Computed values

AlRhSe3 (space group Pnma) by r2SCAN -> formation energy -0.76 eV/atom
RbGaAl2Cl8 (space group R-3) by r²SCAN+rVV10 -> formation energy -1.80 eV/atom
trigonal NbV8Mo3 (space group P3m1) by r2SCAN -> formation energy -0.01 eV/atom
orthorhombic Au6SnBi (space group Pmm2) by r2SCAN -> formation energy 0.02 eV/atom
monoclinic MgPdP (space group P21/m) by r2SCAN -> formation energy -0.66 eV/atom
monoclinic La2RhAuZn (space group P21/m) by r2SCAN -> formation energy -0.74 eV/atom
Ba(OH)2·H2O (space group Pmc21) by r²SCAN+rVV10 -> formation energy -1.65 eV/atom [expt.: Ba(OH)2(H2O) (phase not stated): formation enthalpy = -299 kcal/mol (298 K)]
tetragonal BaY2Ag3 (space group P4/mmm) by r2SCAN -> formation energy -0.27 eV/atom
triclinic C18H20Cl6N2Si2 (space group P-1) by r²SCAN+rVV10 -> formation energy -0.29 eV/atom
tetragonal NbPt2 (space group I4/mmm) by r2SCAN -> formation energy -0.75 eV/atom
monoclinic Ti4Nb2C3S3 (space group C2/c) by r2SCAN -> formation energy -1.29 eV/atom
Sc2Fe3Rh (space group P63/mmc) by r2SCAN -> formation energy -0.36 eV/atom
orthorhombic LiBaGdO3 (space group Cmcm) by r2SCAN -> formation energy -2.99 eV/atom
monoclinic Cs2TmNpSe4 (space group P2/m) by r²SCAN+rVV10 -> formation energy -1.91 eV/atom
trigonal LiNb2Se4 (space group P-3m1) by r²SCAN+rVV10 -> formation energy -1.15 eV/atom
monoclinic Tl2AgPu3O12 (space group C2/m) by r2SCAN -> formation energy -1.92 eV/atom
orthorhombic La2AuZn3 (space group Pmm2) by r2SCAN -> formation energy -0.55 eV/atom
orthorhombic Mg2PdAu5 (space group Pbam) by r2SCAN -> formation energy -0.46 eV/atom
hexagonal Cu3Sn (space group P63/mmc) by r2SCAN -> formation energy 0.03 eV/atom [expt.: Cu3Sn (orthorhombic Cu3Ti type, Pmmn): formation enthalpy = -32.8 kJ/mol]
Sr2Pd5Pt5 (space group Pmmm) by r2SCAN -> formation energy -0.54 eV/atom
triclinic NiHCl4 (space group P-1) by r²SCAN+U+rVV10 -> formation energy -0.63 eV/atom
orthorhombic ZrGaSi (space group Cmcm) by r2SCAN -> formation energy -0.62 eV/atom
orthorhombic Fe2NiZnN (space group Cmmm) by r2SCAN -> formation energy -0.12 eV/atom
scheelite-type RbIO4 by r2SCAN -> formation energy -0.75 eV/atom
monoclinic Th2PuS3 (space group C2/m) by r2SCAN -> formation energy -2.08 eV/atom
tetragonal Ni2RuAl3 (space group P4/mmm) by r2SCAN -> formation energy -0.71 eV/atom
Rb2Ba(SeO3)2 (space group R-3m) by r²SCAN+rVV10 -> formation energy -1.76 eV/atom
tetragonal Cu15AuAl4 (space group P4/mmm) by r2SCAN -> formation energy -0.16 eV/atom
trigonal Na2NiTeO6 (space group P-31c) by r²SCAN+U -> formation energy -1.42 eV/atom
Zr3CoZn (space group C2/m) by r2SCAN -> formation energy -0.14 eV/atom
trigonal CsPtAtO6 (space group P312) by r2SCAN -> formation energy -0.68 eV/atom
monoclinic Yb2NiIrO6 (space group C2/m) by r²SCAN+U -> formation energy -2.24 eV/atom